Computed values

formula; case; theory; remark; result
interfacial F at coincident Ru(0001)/3C-SiC(111) (Si-terminated); solute substitution for Ru at a distance of 0.3 Å from the interface plane, one solute per 0.76 nm², 4:3 surface-cell coincidence, 30° rotation, strain on SiC 1.4% and 1.4%; r2SCAN; "not checked against measurements; an idealized interface, with no sites tried inside the SiC; the solute relaxes over 1 Å off that site"; segregation energy from a substitutional site in bulk Ru (negative if bound) -3.04 eV
Re at the coincidence interface of Ru(0001) with Ti-terminated TiN(111); one solute atom per 1.01 nm², matched at 16:13 surface cells, rotated by 13.9°, TiN strained by 0.3% and 0.3%; RPBE; "not checked against measurements; an idealized interface, with no sites tried inside the TiN"; segregation energy from a substitutional site in bulk Ru (negative if bound) (most stable site) -0.05 eV
Cr solute at the (11-22)[1-100] symmetrical tilt grain boundary in hcp Ru; 1 solute atom per 0.95 nm²; r2SCAN; this method missed its lab check; segregation energy from a substitutional site in bulk Ru (negative if bound) (most stable site) -0.07 eV
vanadium at the coincidence interface joining Ru(0001) to β-Si3N4(0001); interfacial solute density of one atom per 1.58 nm², 25:3 surface cells in coincidence at 30°, Si3N4 side strained by 2.6% and 2.6%; RPBE; "not checked against measurements; an idealized interface, with no sites tried inside the Si3N4"; segregation energy from a substitutional site in bulk Ru (negative if bound) (most stable site) -0.58 eV